* CoAg [P-3m1]: EAM (force field) polycrystalline shear modulus in the Voigt-Reuss-Hill approximation 45.82 GPa, Hill-averaged Young's modulus 123.3 GPa, elastic modulus C11 206.6 GPa, elastic modulus C12 115.9 GPa, elastic modulus C13 86.87 GPa, elastic modulus C33 209.3 GPa
* Y₃GaSe₂ [No. 71]: MACE-MPA-0 (machine-learned potential) polycrystalline shear modulus in the Voigt-Reuss-Hill approximation 43.10 GPa, Hill-averaged Young's modulus 106.8 GPa, Hill-averaged Poisson ratio 0.239, isotropic aggregate VP 4.766 km/s, speed of sound (shear waves, polycrystal) 2.791 km/s, ΘD (elastic) 316.2 K
* Ag₃InAl₂Se₆ [No. 82]: PET-MAD-S 1.6+D3(BJ) (machine-learned potential) polycrystalline shear modulus in the Voigt-Reuss-Hill approximation 15.39 GPa, Hill-averaged Young's modulus 42.24 GPa, elastic modulus C11 70.37 GPa, elastic modulus C12 49.75 GPa, elastic modulus C13 48.46 GPa, elastic modulus C33 63.32 GPa
* rock salt strontium monosulfide [No. 225]: PET-MAD-S 1.6 (machine-learned potential) polycrystalline shear modulus in the Voigt-Reuss-Hill approximation 35.32 GPa, Hill-averaged Young's modulus 86.80 GPa, elastic modulus C11 119.2 GPa, elastic modulus C12 20.40 GPa, elastic modulus C44 28.15 GPa, Hill-averaged Poisson ratio 0.229
* BaPt₄Si₄ [No. 87]: MACE-MPA-0 (machine-learned potential) polycrystalline shear modulus in the Voigt-Reuss-Hill approximation 58.18 GPa, Hill-averaged Young's modulus 153.0 GPa, elastic modulus C11 198.5 GPa, elastic modulus C12 98.02 GPa, elastic modulus C13 91.50 GPa, elastic modulus C33 293.4 GPa
* AgBiF4 [P4/mmm]: PET-MAD-S 1.6 (machine-learned potential) polycrystalline shear modulus in the Voigt-Reuss-Hill approximation 30.00 GPa, Hill-averaged Young's modulus 80.12 GPa, elastic modulus C11 149.8 GPa, elastic modulus C12 63.70 GPa, elastic modulus C13 51.62 GPa, elastic modulus C33 109.0 GPa
* Ti5In [Cmmm]: PET-MAD-S 1.6 (machine-learned potential) polycrystalline shear modulus in the Voigt-Reuss-Hill approximation 49.85 GPa, Hill-averaged Young's modulus 128.0 GPa, Hill-averaged Poisson ratio 0.284, isotropic aggregate VP 5.489 km/s, speed of sound (shear waves, polycrystal) 3.014 km/s, ΘD (elastic) 382.7 K
* Hg3Zn2Te5 [Imm2]: Stillinger-Weber (force field) polycrystalline shear modulus in the Voigt-Reuss-Hill approximation 16.24 GPa, Hill-averaged Young's modulus 43.59 GPa, Hill-averaged Poisson ratio 0.342, isotropic aggregate VP 3.060 km/s, speed of sound (shear waves, polycrystal) 1.498 km/s, ΘD (elastic) 158.7 K
* AlB₂N₂P [No. 119]: MACE-MPA-0 (machine-learned potential) polycrystalline shear modulus in the Voigt-Reuss-Hill approximation 90.65 GPa, Hill-averaged Young's modulus 227.9 GPa, elastic modulus C11 313.5 GPa, elastic modulus C12 31.48 GPa, elastic modulus C13 120.0 GPa, elastic modulus C33 236.7 GPa
* In₂AlGa₃P₄As₂ [No. 5]: HSE polycrystalline shear modulus in the Voigt-Reuss-Hill approximation 44.04 GPa, Hill-averaged Young's modulus 110.8 GPa, ΔE_mix vs. Imm2 InAl₂P₂As and Imm2 InGa₂P₂As -1.493 meV atom⁻¹, Hill-averaged Poisson ratio 0.258, estimated Vickers hardness (empirical correlation) 6.651 GPa, isotropic aggregate VP 5.500 km/s
* FeCo₃Ni₂ [No. 156]: EAM (force field) polycrystalline shear modulus in the Voigt-Reuss-Hill approximation 60.97 GPa, Hill-averaged Young's modulus 163.2 GPa, elastic modulus C11 287.9 GPa, elastic modulus C12 123.3 GPa, elastic modulus C13 94.82 GPa, elastic modulus C33 310.3 GPa
* Cs₂SrMgBr₆ [No. 225]: MACE-MPA-0+D3(BJ) (machine-learned potential) polycrystalline shear modulus in the Voigt-Reuss-Hill approximation 11.45 GPa, Hill-averaged Young's modulus 29.46 GPa, elastic modulus C11 45.18 GPa, elastic modulus C12 11.93 GPa, elastic modulus C44 8.88 GPa, Hill-averaged Poisson ratio 0.287
* TiRu₃Al₂ [No. 123]: SevenNet-l3i5 (machine-learned potential) polycrystalline shear modulus in the Voigt-Reuss-Hill approximation 76.84 GPa, Hill-averaged Young's modulus 207.8 GPa, elastic modulus C11 336.8 GPa, elastic modulus C12 174.4 GPa, elastic modulus C13 174.7 GPa, elastic modulus C33 392.8 GPa
* Cd₃Zn₃S₂Te₄ [No. 6]: Stillinger-Weber (force field) polycrystalline shear modulus in the Voigt-Reuss-Hill approximation 24.35 GPa, Hill-averaged Young's modulus 64.05 GPa, Γ-point frequency of the computational cell's topmost phonon branch 410.6 1/cm, Hill-averaged Poisson ratio 0.315, isotropic aggregate VP 4.042 km/s, speed of sound (shear waves, polycrystal) 2.101 km/s
* KFeAs [No. 129]: MACE-MPA-0 (machine-learned potential) polycrystalline shear modulus in the Voigt-Reuss-Hill approximation 8.85 GPa, Hill-averaged Young's modulus 22.88 GPa, elastic modulus C11 56.30 GPa, elastic modulus C12 13.64 GPa, elastic modulus C13 7.82 GPa, elastic modulus C33 18.65 GPa
* TaNbGe [No. 62]: SevenNet-l3i5 (machine-learned potential) polycrystalline shear modulus in the Voigt-Reuss-Hill approximation 59.88 GPa, Hill-averaged Young's modulus 162.5 GPa, Hill-averaged Poisson ratio 0.357, isotropic aggregate VP 4.933 km/s, speed of sound (shear waves, polycrystal) 2.329 km/s, ΘD (elastic) 301.3 K
* Ni₅Cu₂Au₂ [No. 71]: EAM (force field) polycrystalline shear modulus in the Voigt-Reuss-Hill approximation 42.32 GPa, Hill-averaged Young's modulus 114.2 GPa, Γ-point frequency of the computational cell's topmost phonon branch 235.6 1/cm, ΔE_mix vs. I4/mmm Ni₅Cu₄ and I4/mmm Ni₅Au₄ -26.25 meV atom⁻¹, Hill-averaged Poisson ratio 0.349, isotropic aggregate VP 3.876 km/s
* Ca₃Ag₂Zn [No. 65]: PET-OMat-S (machine-learned potential) polycrystalline shear modulus in the Voigt-Reuss-Hill approximation 16.93 GPa, Hill-averaged Young's modulus 43.56 GPa, Hill-averaged Poisson ratio 0.286, isotropic aggregate VP 3.612 km/s, speed of sound (shear waves, polycrystal) 1.977 km/s, ΘD (elastic) 222.6 K
* AuCuIn₂Te₄ [No. 82]: PET-OMat-S+D3(BJ) (machine-learned potential) polycrystalline shear modulus in the Voigt-Reuss-Hill approximation 14.70 GPa, Hill-averaged Young's modulus 40.09 GPa, elastic modulus C11 60.12 GPa, elastic modulus C12 43.39 GPa, elastic modulus C13 43.48 GPa, elastic modulus C33 60.70 GPa
* MgAgInS3 [Cm]: GGA-PBEsol polycrystalline shear modulus in the Voigt-Reuss-Hill approximation 15.74 GPa, Hill-averaged Young's modulus 43.43 GPa, Γ-point frequency of the computational cell's topmost phonon branch 362.5 1/cm, Hill-averaged Poisson ratio 0.380, isotropic aggregate VP 4.476 km/s, speed of sound (shear waves, polycrystal) 1.969 km/s
* cubic Ca₃PCl₃: LDA polycrystalline shear modulus in the Voigt-Reuss-Hill approximation 31.46 GPa, Hill-averaged Young's modulus 77.91 GPa, elastic modulus C11 120.3 GPa, elastic modulus C12 14.22 GPa, elastic modulus C44 21.87 GPa, Hill-averaged Poisson ratio 0.238
* chalcopyrite MgSnAs₂: GGA-PBEsol polycrystalline shear modulus in the Voigt-Reuss-Hill approximation 21.47 GPa, Hill-averaged Young's modulus 56.52 GPa, elastic modulus C11 69.67 GPa, elastic modulus C12 41.59 GPa, elastic modulus C13 42.59 GPa, elastic modulus C33 68.04 GPa
* Au₂Ag₈In [No. 12]: SevenNet-0 (machine-learned potential) polycrystalline shear modulus in the Voigt-Reuss-Hill approximation 13.03 GPa, Hill-averaged Young's modulus 37.35 GPa, Hill-averaged Poisson ratio 0.433, isotropic aggregate VP 3.132 km/s, speed of sound (shear waves, polycrystal) 1.077 km/s, ΘD (elastic) 138.0 K
* Au2AgZn [R-3m]: SevenNet-l3i5 (machine-learned potential) polycrystalline shear modulus in the Voigt-Reuss-Hill approximation 13.94 GPa, Hill-averaged Young's modulus 40.22 GPa, elastic modulus C11 118.3 GPa, elastic modulus C12 107.4 GPa, elastic modulus C13 108.2 GPa, elastic modulus C33 209.7 GPa